Simulation summary

Within r²SCAN, orthorhombic ZrIr$_{2}$Pd$_{2}$ in Cmmm (remark: with spin-orbit coupling) is found to have an energy above competing phases of 32 meV/atom.

Within r²SCAN, tetragonal Cs$_{2}$Au in P4$_{2}$/mnm (remark: with spin-orbit coupling) is found to have an energy above competing phases of 46 meV/atom.

triclinic Sc$_{2}$ZrMoN$_{4}$ in P$\bar{1}$ was studied in r²SCAN, where its energy above competing phases equals 29 meV/atom and its states at Fermi level equals 0.15 per eV per atom.

Within r²SCAN, Al3V3O8 in R-3m is found to have an energy above competing phases of 20 meV/atom and a states at Fermi level of 0.21 per eV per atom.

Within r²SCAN, monoclinic Li$_{29}$Zn$_{2}$O(CN$_{2}$)$_{15}$(NH$_{2}$) in Cm is found to have an energy above competing phases of 32 meV/atom.

trigonal Ba$_{2}$RhPd in P$\bar{3}$m1 was studied in r²SCAN, where its energy above competing phases equals 42 meV/atom and its states at Fermi level equals 0.31 per eV per atom.

rhombohedral Hf$_{3}$N$_{4}$ in R$\bar{3}$m was studied in r²SCAN, where its energy above competing phases equals 64 meV/atom.

BaAl2O(BO3)2 in P21/m was studied in r²SCAN, where its energy above competing phases equals 54 meV/atom.